[HSE06] CsRbS (F-43m) (remark: doubtful): hole mass (harmonic mean over directions) = 2.314 m_e
[PBEsol] WRhNi4 (F-43m): Drude plasma energy (mean over directions) = 3.115 eV, resistivity times mean free path, ρλ (mean over directions) = 10.46 10⁻¹⁶ Ω m², Poisson's ratio (Hill average) = 0.294, longitudinal speed of sound in a polycrystal = 6.079 km/s, transverse speed of sound in a polycrystal = 3.285 km/s, elastic Debye temperature = 483.4 K
[r2SCAN] TaPt (Cmcm), -1.5% biaxial strain in the (010) plane (remark: without LO-TO splitting): highest zone-center phonon frequency = 199 cm-1
[LDA] HgMg3Se4 (P-43m) (remark: doubtful: it includes the strain energy of another functional's geometry): formation energy = -0.96 eV/atom
[PBEsol] Zr2As (I4/mmm), -2% uniaxial strain along [001]: density of states within about 0.2 eV of the Fermi level = 0.591 states/eV per atom, energy relative to the unstrained cell = 5.367 meV/atom, uniaxial stress, positive in tension = -4.793 GPa
[HSE06] Ir5Au (P4/mmm): formation energy = 0.16 eV/atom
[PBEsol] La2Pt (I4/mcm), on the lattice of La2Ni: phonon-limited resistivity at 300 K = 91.6 μΩ cm
[r2SCAN] NaAu3ZrTe4 (P-43m): formation energy = -0.55 eV/atom